First-principles data

At the r2SCAN on HSE06 geometries level, Te on O's site in monoclinic ZrO2 (P21/c) (charge +1, spin 1/2, on the O site with 3 Zr at a mean 2.09 Å, about C1 symmetry, nucleus: Zr with 6 O at 2.04 to 2.31 Å and 1 Te at 2.71 Å, 2.71 Å from the atom with the most spin) (remark: this charge is never the stable one; the isotropic part is numerically unsure by about 3 MHz; the isotropic part lacks core polarization; in a test radical the isotropic part was over 25% off the all-electron value) shows an isotropic ⁹¹Zr hyperfine coupling a of -61.0 MHz.

According to HSE, a nearest-neighbor W_Hf–Sc_Hf pair in ZrHfO4 (Pc, No. 7) (polar orthorhombic phase, Hf and Zr in alternate (001) planes, charge 0, spin 1/2, about C1 symmetry, nucleus: Zr with 7 O at 2.03 to 2.25 Å, 3.47 Å from the atom with the most spin) (remark: hardly checked against measurements for such a metal; the isotropic part is numerically unsure by about 3 MHz; the isotropic part lacks core polarization) has an isotropic ⁹¹Zr hyperfine coupling a of -11.5 MHz.